amorphous SiO2 with 4.1 OH per nm², reaction O-H* + Hf(NMe2)4 → O-Hf(NMe2)3* + HNMe2 (Hf(NMe2)4 = tetrakis(dimethylamido)hafnium) at a full inhibitor layer of butanoic acid (bound by nPrCOOH + OH* → C4H7O2* + H2O; 3.4 per nm²), 1.45 nm² cell, gas at 10 Pa; transition-state theory on ωB97M-V//r2SCAN+rVV10 (remark: not checked against measurements; an unconfirmed saddle; one patch of a glass that a learned potential made; the slab has a lower form; with estimated vibrations); Arrhenius activation energy E_a with the adsorbed state as initial state, T = 250 °C 1.12 eV; log k (base 10, k in s⁻¹) for the surface reaction from the adsorbed state at 250 °C -0.7; log k_b (base 10, backward reaction, s⁻¹) at 250 °C 0.6; log10 of the reactive sticking probability at 250 °C -11.5
pristine Ru(0001), reaction HfCp2Cl2 → C10H9Cl2Hf* + H* (by C-H scission; HfCp2Cl2 = dichlorobis(cyclopentadienyl)hafnium) at a full inhibitor layer of aniline (bound by aniline → C6H6N* + ½ H2; 1.9 per nm²), 10 Pa gas pressure, 1.57 nm² cell; transition-state theory on optB88-vdW//r2SCAN+rVV10 (remark: not checked against measurements; with estimated vibrations); Arrhenius activation energy E_a with the adsorbed state as initial state, T = 250 °C 0.63 eV; log k (base 10, k in s⁻¹) for the surface reaction from the adsorbed state at 250 °C 7.0; log k_b (base 10, backward reaction, s⁻¹) at 250 °C 8.9; log10 of the reactive sticking probability at 250 °C -0.7
a-Al2O3 (7.2 OH/nm²) after the reaction O-H* + Mo(NMe2)4 → O-Mo(NMe2)3* + HNMe2, reaction Mo(NMe2)3* + H2 → MoH(NMe2)2* + HNMe2, 10 Pa gas pressure, 1.11 nm² cell; transition-state theory on r2SCAN+rVV10 (remark: not checked against measurements; a spin crossing wasn't calculated; a structure isn't fully relaxed; its electronic state is in doubt; one patch of a glass that a learned potential made; the path was followed in a higher electronic state; the precursor's own reaction is doubtful; the slab has a lower form); Arrhenius activation energy E_a with the adsorbed state as initial state, T = 250 °C 0.57 eV; log10(A / s⁻¹) for the reaction from the adsorbed state at 250 °C 11.5; log k (base 10, k in s⁻¹) for the surface reaction from the adsorbed state at 250 °C 6.0
NH2/NH-terminated amorphous Si3N4 (4.3 NH2/nm², 4.3 NH/nm²), reaction [C6H4N3]* + HfCp(NMe2)3 → NMe2* + [C6H4N3]Hf(C5H5)(NMe2)2 (HfCp(NMe2)3 = (cyclopentadienyl)tris(dimethylamido)hafnium) at a full inhibitor layer of benzotriazole (bound by benzotriazole + NH2* → C6H4N3* + NH3; 3.4 per nm²), 10 Pa gas pressure, 1.16 nm² cell; transition-state theory on ωB97M-V//r2SCAN+rVV10 (remark: not checked against measurements; from a constrained structure, not a true saddle; its edge-sharing tetrahedra may be unusually reactive; one patch of a glass that a learned potential made; the slab has a lower form; with estimated vibrations); Arrhenius activation energy E_a with the adsorbed state as initial state, T = 250 °C 4.89 eV; log k (base 10, k in s⁻¹) for the surface reaction from the adsorbed state at 250 °C -36.1; log10 of the reactive sticking probability at 250 °C -48.0
pristine W(110), reaction SiH2(NEt2)2 → SiH2(NEt2)* + NEt2* (SiH2(NEt2)2 = bis(diethylamino)silane) at a full inhibitor layer of (dimethylamino)trimethylsilane (bound by SiMe3(NMe2) → SiC5H14N* + ½ H2; 2.0 per nm²), 10 Pa gas pressure, 1.48 nm² cell; transition-state theory on r2SCAN+rVV10 (remark: not checked against measurements; from a constrained structure, not a true saddle; other bonds change too; the inhibitors move aside, over an unknown barrier; the top may be a constrained point on the way into the layer; with estimated vibrations); Arrhenius activation energy E_a with the adsorbed state as initial state, T = 250 °C 0.22 eV; log10(A / s⁻¹) for the reaction from the adsorbed state at 250 °C 11.7; log k (base 10, k in s⁻¹) for the surface reaction from the adsorbed state at 250 °C 9.6; log k_b (base 10, backward reaction, s⁻¹) at 250 °C -3.7; log10 of the reactive sticking probability at 250 °C -4.3
TiN(111), with a full layer of O in the places of the next N, and H on one O in three, reaction O-H* + butanal → O-(butanal·H)*, 0.93 nm² cell, gas at 10 Pa; transition-state theory on r2SCAN+rVV10 (remark: this method missed its lab check on sticking probabilities); Arrhenius activation energy E_a with the adsorbed state as initial state, T = 250 °C 0.34 eV; log10(A / s⁻¹) for the reaction from the adsorbed state at 250 °C 11.6; log k (base 10, k in s⁻¹) for the surface reaction from the adsorbed state at 250 °C 8.3; log k_b (base 10, backward reaction, s⁻¹) at 250 °C 9.8; log10 of the forward rate per site in s⁻¹ at 250 °C, ignoring the reverse reaction 2.0
a-HfO2 with an OH site density of 6.7 sites/nm², reaction O-H* + GeH4 → O-GeH3* + H2, 10 Pa gas pressure, 1.19 nm² cell; transition-state theory on rev-vdW-DF2//r2SCAN+rVV10 (remark: this method missed its lab check on sticking probabilities; one patch of a glass that a learned potential made); Arrhenius activation energy E_a with the adsorbed state as initial state, T = 250 °C 1.46 eV; log k (base 10, k in s⁻¹) for the surface reaction from the adsorbed state at 250 °C -3.8; log k_b (base 10, backward reaction, s⁻¹) at 250 °C -1.8; log10 of the reactive sticking probability at 250 °C -15.8
bare Mo(110), reaction Mo(CO)6 → Mo(CO)6* (between the inhibitors) at a full inhibitor layer of C6H6 (bound by C6H6 → C6H5* + ½ H2; 2.6 per nm²), 1.54 nm² cell, gas at 10 Pa; transition-state theory on rev-vdW-DF2//r2SCAN+rVV10 (remark: not checked against measurements; from a constrained structure, not a true saddle; the inhibitors move aside, over an unknown barrier; the top may be a constrained point on the way into the layer; with estimated vibrations); Arrhenius activation energy E_a with the adsorbed state as initial state, T = 250 °C 0.78 eV; log k (base 10, k in s⁻¹) for the surface reaction from the adsorbed state at 250 °C 3.3; log k_b (base 10, backward reaction, s⁻¹) at 250 °C -13.0; log10 of the reactive sticking probability at 250 °C -9.9